Calculated properties

ordered Cd0.75Hg0.25S [Amm2], Al-on-Hg substitution (Al_Hg), on 1 of 4 sublattice sites | MACE-MPA-0 (machine-learned potential) | substitution energy -1.89 eV
aluminum orthotantalate [I41md], Sn-on-Al substitution (Sn_Al), on 1 of 6 sublattice sites | revPBE (remark: doubtful: it includes the strain energy of another functional's geometry) | substitution energy 5.51 eV
InS [Pnnm], Sn substituting for In, 1 in 16 | DFT (LDA) (remark: doubtful: it relaxed to a cell whose proportions differ from the given one's by over 8%) | substitution energy 0.67 eV
ordered Ta0.5Nb0.5P [P-6m2], Hf-on-Ta substitution (Hf_Ta), on 1 of 9 sublattice sites | SevenNet-0 (machine-learned potential) | substitution energy -0.59 eV
nickel ditelluride [C2/m], Cr-on-Ni substitution (Cr_Ni), (10-10)-oriented, in-plane biaxial strain of -0.75%, 1 of 8 sites doped | rev-vdW-DF2 | substitution energy 0.71 eV
ordered Zr0.4Ti0.6N [R-3m], Ta-on-Zr substitution (Ta_Zr), on 1 of 8 sublattice sites | DFT-PBEsol | substitution energy 1.38 eV
kalsilite (KAlSiO4) [P63], Fe substituting for Si, 1 in 6 | DFT-PBEsol | substitution energy 6.84 eV
Li2PbTa2O7 [I4/mmm], Cd-on-Li substitution (Cd_Li), on 1 of 4 sublattice sites | DFT-PBE (remark: doubtful: it includes the strain energy of another functional's geometry) | substitution energy 3.70 eV
Co3Ni2Si10 [P-1], Mn-on-Ni substitution (Mn_Ni), on 1 of 4 sublattice sites | DFT-PBE (remark: doubtful: it includes the strain energy of another functional's geometry) | substitution energy 1.19 eV
Zn6S5Se [P3m1], Ga substituting for Zn (site 4 of 6), 1 in 18 | DFT-PBE | substitution energy 1.51 eV
ordered W0.5Mo0.5S0.5Te1.5 [P-3m1], Bi-on-Te substitution (Bi_Te) (site 1 of 3), on 1 of 18 sublattice sites | DFT (LDA) (remark: doubtful: it includes the strain energy of another functional's geometry) | substitution energy 1.39 eV
ordered W0.5Mo0.5S1.75Te0.25 [P3m1], Cl-on-S substitution (Cl_S) (site 5 of 7), on 1 of 21 sublattice sites | rVV10 (remark: doubtful) | substitution energy 1.36 eV
rhombohedral BaTiO3 [R3m], Rb substituting for Ba, under -1.6% of biaxial strain in the (0001) plane, 1 in 7 | PET-MAD-S 1.6 (machine-learned potential) | substitution energy 4.06 eV
In3GaO6 [R3], F substituting for O (site 2 of 2), 1 in 24 | DFT-r2SCAN (remark: doubtful: it includes the strain energy of another functional's geometry) | substitution energy 0.01 eV
TaSSe, P-on-S substitution (P_S) in a sheet, on 1 of 12 sublattice sites | r2SCAN+rVV10+SOC (remark: doubtful: it includes the strain energy of another functional's geometry) | substitution energy 1.49 eV
ZrSnSe4, Ga substituting for Sn in a sheet, 1 in 6 | DFT-PBE (remark: doubtful: it includes the strain energy of another functional's geometry) | substitution energy 0.03 eV
Pt2CuAl [P4/mmm], Ga substituting for Al, 1 in 8 | PET-OMAD-S (machine-learned potential) | substitution energy 0.87 eV
A15 Nb3Ir, Zr-on-Nb substitution (Zr_Nb), on 1 of 24 sublattice sites | DFT (LDA) (remark: doubtful: it includes the strain energy of another functional's geometry) | substitution energy -0.07 eV
rhombohedral caesium germanium bromide, Bi-on-Ge substitution (Bi_Ge), on 1 of 7 sublattice sites | DFT-PBEsol | substitution energy 0.78 eV
digold trioxide [Fdd2], Cl-on-O substitution (Cl_O) (2-fold site), on 1 of 18 sublattice sites | TPSS (remark: doubtful: it includes the strain energy of another functional's geometry) | substitution energy 1.05 eV
dialuminum triselenide [Cc], I-on-Se substitution (I_Se) (site 1 of 3), on 1 of 18 sublattice sites | DFT-PBEsol | substitution energy 1.66 eV
Ag [Fm-3m], Pt substituting for Ag, 1 in 27 | DFT-PBE | substitution energy -0.20 eV
LiP5 [Pna21], Si-on-P substitution (Si_P) (site 5 of 5), on 1 of 20 sublattice sites | PET-OMat-S (machine-learned potential) | substitution energy 1.25 eV
ordered Mg0.25Zn0.75O [Cm], Mn-on-Zn substitution (Mn_Zn) (site 1 of 3), (11-20)-oriented, in-plane biaxial strain of -2.4%, 1 of 12 sites doped | DFT-PBEsol | substitution energy 0.60 eV